First-principles data

| Crystal | Space group | Case | Theory | Remark | Result |
|---|---|---|---|---|---|
| sapphire (alumina) | - | substitutional Y on the Al site neighboring substitutional Zr on the Al site (Y_Al–Zr_Al), charge +1 | r²SCAN | such values missed their lab check | mean initial-state O 1s binding energy shift of 3 atoms at 1.6 Å from the defect centre, relative to the pristine crystal 0.44 eV; mean initial-state O 1s binding energy shift of 3 atoms at 2.8 Å from the defect centre, relative to the pristine crystal 0.06 eV; mean initial-state O 1s binding energy shift of 3 atoms at 3.0 Å from the defect centre, relative to the pristine crystal 0.77 eV; mean initial-state O 1s binding energy shift of 3 atoms at 4.4 Å from the defect centre, relative to the pristine crystal 0.50 eV |
| monoclinic hafnium oxide | P2₁/c | substitutional Sr on the Hf site neighboring interstitial H (Sr_Hf–Hᵢ), charge -1 | r²SCAN | such values missed their lab check | initial-state ΔBE(O 1s) vs. defect-free crystal (single atom at r = 1.2 Å from defect center) 0.90 eV; O 1s binding energy shift from the defect-free crystal in the initial-state approximation, for one atom 2.3 Å from the defect centre (lower value of 2 site types at this distance) -0.68 eV; initial-state O 1s core-level binding energy shift relative to the pristine crystal for an atom 2.3 Å from the defect center (higher value of 2 inequivalent site types at that distance) -0.57 eV; initial-state ΔBE(O 1s) vs. defect-free crystal (single atom at r = 2.4 Å from defect center) -0.69 eV; initial-state ΔBE(O 1s) vs. defect-free crystal (single atom at r = 2.8 Å from defect center) -0.77 eV; initial-state ΔBE(O 1s) vs. defect-free crystal (single atom at r = 3.0 Å from defect center) -0.13 eV |
| β-gallium oxide | - | substitutional Ca on the Ga site neighboring interstitial H (Ca_Ga–Hᵢ), charge 0, on the Ga site with 6 O at 1.94 to 2.07 Å | r²SCAN | such values missed their lab check | O 1s BE(defective) − BE(pristine), initial state only, 2-atom mean for the higher-valued of 2 kinds of site at 3.1 Å from the defect centre 0.44 eV; initial-state ΔBE(O 1s) vs. defect-free crystal (single atom at r = 3.4 Å from defect center) 0.20 eV; initial-state ΔBE(O 1s) vs. defect-free crystal (single atom at r = 3.5 Å from defect center) 0.04 eV; initial-state ΔBE(O 1s) vs. defect-free crystal (single atom at r = 3.8 Å from defect center) -0.52 eV |
| m-zirconia | - | substitutional Mg on the Zr site neighboring a vacancy on the O sublattice (Mg_Zr–V_O), charge -2, on the O site with 4 Zr at 2.15 to 2.27 Å | r²SCAN | such values missed their lab check | initial-state ΔBE(O 1s) vs. defect-free crystal (single atom at r = 2.1 Å from defect center) -0.69 eV; initial-state ΔBE(O 1s) vs. defect-free crystal (single atom at r = 2.2 Å from defect center) -0.74 eV; initial-state ΔBE(O 1s) vs. defect-free crystal (single atom at r = 2.3 Å from defect center) -0.81 eV; initial-state ΔBE(O 1s) vs. defect-free crystal (single atom at r = 2.4 Å from defect center) -0.74 eV; initial-state ΔBE(O 1s) vs. defect-free crystal (single atom at r = 3.0 Å from defect center) -0.28 eV; O 1s binding energy shift from the defect-free crystal in the initial-state approximation, for one atom 3.1 Å from the defect centre (lower value of 2 site types at this distance) -0.76 eV |
| HZO | Pc | substitutional C on the O site neighboring substitutional La on the Zr site (C_O–La_Zr), polar orthorhombic phase, Hf and Zr in alternate (001) planes, charge +1, on the O site with 2 Hf at 2.13 to 2.25 Å and 2 Zr at 2.13 to 2.26 Å | r²SCAN | such values missed their lab check | O 1s binding energy shift from the defect-free crystal in the initial-state approximation, for one atom 2.4 Å from the defect centre (lower value of 2 site types at this distance) -0.07 eV; initial-state O 1s core-level binding energy shift relative to the pristine crystal for an atom 2.4 Å from the defect center (higher value of 2 inequivalent site types at that distance) 1.69 eV; initial-state ΔBE(O 1s) vs. defect-free crystal (single atom at r = 2.5 Å from defect center) 0.12 eV; initial-state O 1s core-level binding energy shift relative to pristine bulk for an atom 2.7 Å from the defect center (3rd highest value among 3 inequivalent site types at that distance) -0.14 eV; oxygen 1s initial-state chemical shift in binding energy, referenced to the perfect lattice, for the atom with the 2nd highest value among 3 distinct kinds lying 2.7 Å from the centre of the defect 0.41 eV; initial-state O 1s BE shift vs. pristine bulk (one atom at 2.7 Å from the defect center, highest-valued of 3 distinct environments there) 1.73 eV |
| cubic yttrium oxide | Ia3̄ | substitutional Ge on the Y site neighboring substitutional Hf on the Y site (Ge_Y–Hf_Y), charge -2, on the Y site with 6 O at 2.28 Å and the Y site with 6 O at 2.25 to 2.33 Å | r²SCAN | such values missed their lab check | initial-state ΔBE(O 1s) vs. defect-free crystal (single atom at r = 1.5 Å from defect center) -0.86 eV; initial-state ΔBE(O 1s) vs. defect-free crystal (single atom at r = 1.9 Å from defect center) -0.63 eV; mean initial-state O 1s binding energy shift of 3 atoms at 2.9 Å from the defect centre, relative to the pristine crystal -0.19 eV; initial-state ΔBE(O 1s) vs. defect-free crystal (single atom at r = 3.4 Å from defect center) -1.03 eV; initial-state ΔBE(O 1s) vs. defect-free crystal (single atom at r = 3.7 Å from defect center) -0.34 eV; initial-state ΔBE(O 1s) vs. defect-free crystal (single atom at r = 3.8 Å from defect center) -0.28 eV |
| hafnium silicate | I4₁/amd | substitutional P on the Si site neighboring interstitial H (P_Si–Hᵢ), charge -2 | r²SCAN | such values missed their lab check | initial-state ΔBE(O 1s) vs. defect-free crystal (single atom at r = 3.2 Å from defect center) -0.81 eV; initial-state ΔBE(O 1s) vs. defect-free crystal (single atom at r = 3.4 Å from defect center) -2.28 eV; initial-state ΔBE(O 1s) vs. defect-free crystal (single atom at r = 3.6 Å from defect center) -1.17 eV; initial-state ΔBE(O 1s) vs. defect-free crystal (single atom at r = 4.1 Å from defect center) -0.68 eV; initial-state ΔBE(O 1s) vs. defect-free crystal (single atom at r = 4.3 Å from defect center) -0.61 eV |